DFT results

Formula	Space group	Functional	Result
CuNb₂S₄ (copper niobium sulfide)	P3m1	r2SCAN+rVV10	avg. Bader charge (Cu) 0.54 e; avg. Bader charge (Nb) 1.61 e; avg. Bader charge (S) -0.94 e
KBe₂CrF₈ (potassium beryllium chromium fluoride)	R3̄	r2SCAN+U	electron density-of-states effective mass 35 mₑ; conduction band effective density of states N_c at 300 K 5.3e+21 cm⁻³; energy difference from the first conduction band to the next with the same spin 0.00 eV; E_CBM(opposite spin) − E_CBM 0.82 eV; hole density-of-states effective mass 26 mₑ; effective DOS N_v (T = 300 K) 3.3e+21 cm⁻³
Hf₃GaC (hafnium gallium carbide)	Cmcm	r²SCAN	reflectance at 450 nm 40 %; reflectance at 550 nm 46 %; reflectance at 633 nm 45 %; reflectance at 650 nm 45 %
RhPd	R-3m	r²SCAN	reflectance at 450 nm 73 %; reflectance at 550 nm 78 %; reflectance at 633 nm 80 %; reflectance at 650 nm 80 %